DFT results

* gas-phase elimination of an atomic hydrogen anion from YH₂(OH)⁻ to leave YH(OH): ωB97M-V//ωB97X-D3(BJ) (remark: not checked against measurements) dissociation energy at 0 K 2.86 eV
* gas-phase dissociation Zn(acac)2⁺ → Zn(acac) + acac⁺ (rearranged), acac: acetylacetonato: ωB97M-V//ωB97X-D3(BJ) (remark: not checked against measurements) dissociation energy at 0 K 4.62 eV
* the gas-phase dissociation GeMe(NH2)2⁺ → Ge(NH2)2⁺ + CH3: ωB97M-V//ωB97X-D3(BJ) (remark: not checked against measurements) dissociation energy at 0 K 3.81 eV
* gas-phase dissociation CF3OCF=CF2⁻ → CF2CFO + CF3⁻, parent molecule: perfluoro(methyl vinyl ether): ωB97M-V//ωB97X-D3(BJ) (remark: not checked against measurements) dissociation energy at 0 K 0.88 eV